Computed values

formula & symmetry & case & method & remark & result \\
\hline
rutile SnO2 & - & -4.5% uniaxial deformation along [110], cell otherwise fixed & rigid-ion Morse (force field) & - & elastic strain energy 36.93 meV/atom; σ (uniaxial, tension positive) -23.44 GPa \\
PbCdSn2Te4 (lead cadmium tin telluride) & P2/m, #10 & uniaxial [001] strain of -0.8% & HSE06 & - & elastic strain energy 0.310 meV/atom; σ (uniaxial, tension positive) -0.386 GPa \\
KNa4CuO2Se & P4/mmm, #123 & uniaxial [001] strain of -1.5% & PBEsol & - & elastic strain energy 1.268 meV/atom; σ (uniaxial, tension positive) -1.349 GPa \\
chalcopyrite CuAlTe2 & - & (100)-plane biaxial strain: +3%, cell clamped out of plane & PBEsol & - & elastic strain energy 17.75 meV/atom; average of the two in-plane principal stresses (tension taken as positive) 3.303 GPa \\
Hg2ZnSeTe2 & Imm2 & -3.6% uniaxial strain along [100] & r2SCAN+D3(BJ)+SOC & - & elastic strain energy 6.131 meV/atom; σ (uniaxial, tension positive) -1.818 GPa \\
zinc-blende SiGe & - & (110) biaxial strain, ε = +2.4% & PET-MAD-S 1.6 (machine-learned potential) & - & elastic strain energy 12.28 meV/atom; average of the two in-plane principal stresses (tension taken as positive) 3.781 GPa \\
ZnAl2Se4 & P-42m & -0.75% uniaxial strain along [110] & HSE06 & doubtful: the differences between the cells may be largely numerical noise or rounding & elastic strain energy 0.086 meV/atom \\
Mg2CdSe2Te & Cmc2_1, #36 & -3% uniaxial deformation along [100], cell otherwise fixed & r2SCAN & - & elastic strain energy 5.718 meV/atom; σ (uniaxial, tension positive) -2.132 GPa \\
AgCNS & R3m, #160 & +1.5% uniaxial deformation along [1-100], cell otherwise fixed & r2SCAN & - & elastic strain energy 0.413 meV/atom; σ (uniaxial, tension positive) 0.388 GPa \\
Sc3In2GaN6 (scandium indium gallium nitride) & P3m1, #156 & +2.25% [1-100]/[0001] shear strain & PBEsol & - & elastic strain energy 1.111 meV/atom; τ 1.121 GPa \\
Cu2Al2SeS3 & C2 & +2% uniaxial strain along [010], other dimensions held & PBEsol & - & elastic strain energy 2.641 meV/atom; σ (uniaxial, tension positive) 2.229 GPa \\
Be6S5O & P31m & -0.8% biaxial strain in the (0001) plane & PET-MAD-S 1.6 (machine-learned potential) & - & elastic strain energy 1.338 meV/atom; average of the two in-plane principal stresses (tension taken as positive) -2.128 GPa \\
CdSe & P42/mnm & +2.4% shear strain between [110] and [001] & PBEsol & - & elastic strain energy 0.598 meV/atom; τ 0.271 GPa \\
1T-PtS2 & P-3m1 & +2.25% shear strain between [1-100] and [0001] & rVV10 & - & elastic strain energy 0.799 meV/atom; τ 0.583 GPa \\
GaAl5SbAs5 & P3m1, #156 & (0001) biaxial strain, ε = -1.5% & PBEsol & - & elastic strain energy 5.197 meV/atom; average of the two in-plane principal stresses (tension taken as positive) -2.382 GPa \\
rutile-type IrO2 & - & +1.12% [100]/[001] shear strain & MACE-MPA-0 (machine-learned potential) & - & elastic strain energy 0.432 meV/atom; τ 1.118 GPa \\
ZnIn2Se4 & P-42m & +1% biaxial strain in the (001) plane & r2SCAN & - & elastic strain energy 0.872 meV/atom; average of the two in-plane principal stresses (tension taken as positive) 0.505 GPa \\
Li2CdSiSe2STe & Cm, #8 & (001) biaxial strain, ε = +2.4% & r2SCAN & - & elastic strain energy 4.749 meV/atom; average of the two in-plane principal stresses (tension taken as positive) 1.257 GPa \\
Sn5S2Te3 & Cm, #8 & (001) biaxial strain, ε = +2% & vdW-DF2 & doubtful: it relaxed to a cell whose proportions differ from the given one's by over 8% & elastic strain energy 2.547 meV/atom; average of the two in-plane principal stresses (tension taken as positive) 0.596 GPa \\
CaGaAlSe2S2 & P21 & +1.6% biaxial strain in the (010) plane, other dimensions held & SevenNet-0 (machine-learned potential) & - & elastic strain energy 4.267 meV/atom; average of the two in-plane principal stresses (tension taken as positive) 1.619 GPa \\
CaSnS2 (calcium tin sulfide) & P4/mmm, #123 & (001) biaxial strain, ε = +1.5% & BEEF-vdW & - & elastic strain energy 4.037 meV/atom; average of the two in-plane principal stresses (tension taken as positive) 1.755 GPa \\
LiSrP (lithium strontium phosphide) & P-6m2, #187 & (11-20) biaxial strain, ε = -1.2% & AM05 & - & elastic strain energy 2.192 meV/atom; average of the two in-plane principal stresses (tension taken as positive) -1.344 GPa \\
RbLiGa2S4 (rubidium lithium gallium sulfide) & I-4, #82 & (100)-plane biaxial strain: +3%, cell clamped out of plane & r2SCAN & - & elastic strain energy 9.567 meV/atom; average of the two in-plane principal stresses (tension taken as positive) 2.014 GPa \\
CuNb2Sb3 (copper niobium antimonide) & P-4m2, #115 & uniaxial [001] strain of +0.75% & PET-MAD-S 1.6 (machine-learned potential) & - & elastic strain energy 0.546 meV/atom; σ (uniaxial, tension positive) 1.138 GPa \\